Simulation summary

K3InP2 (space group Ibam), at T = 300 K
functional: r2SCAN+rVV10
median phonon MFP for thermal transport: 14 nm
median group velocity of heat-carrying phonons: 1.8 km s⁻¹
median relaxation time of heat-carrying phonons: 7.4 ps